At the HSE06 level, Mg₂In₂BrCl₅ in I4/mmm (remark: doubtful: it includes the strain energy of another functional's geometry) shows an alloy formation enthalpy from the Pm3̄m parent compounds MgInCl₃ and MgInBr₃ of 1.251 meV/atom. At the SevenNet-0 (machine-learned potential) level, MgInBr₂Cl in P4/mmm (remark: doubtful: the cell and its end members may not have kept one structure) shows an alloy formation enthalpy from the Pm3̄m parent compounds MgInCl₃ and MgInBr₃ of -5.574 meV/atom.